Formula; Space group; Case; Method; Remark; Result
TaRhCu3Ni intermetallic; No. 160; -; r2SCAN+rVV10; -; "density of states within about 0.4 eV of the Fermi level 0.575 states/eV per atom; energy of mixing from TaRhNi4 and TaRhCu4 in the F-43m structure 14.07 meV/atom"
manganese indium tin oxide (MnIn2SnO6); No. 148; neutral tin on the indium site (Sn_{In}), calculated in a cell of 30 atoms; DFT (r2SCAN); not the ground state; "density of states within about 0.4 eV of the Fermi level 0.045 states/eV per atom; spin polarisation near the Fermi level -7.59 %; net spin moment of the cell 14.98 μB; largest spin moment on one atom 4.398 μB"